First-principles data

periclase (magnesia), gallium incorporated on the magnesium sublattice complexed with nitrogen incorporated on the oxygen sublattice, charge +1, spin 1/2, about C2v symmetry, nucleus: Mg with 5 O at 2.04 to 2.13 Å and 1 N at 2.17 Å, 2.17 Å from the atom with the most spin, mean of 4 alike by r²SCAN on HSE06 geometries (remark: the isotropic part lacks core polarization) -> ²⁵Mg isotropic hyperfine coupling constant 0.15 MHz, b(²⁵Mg) = (A∥ − a)/2 -0.98 MHz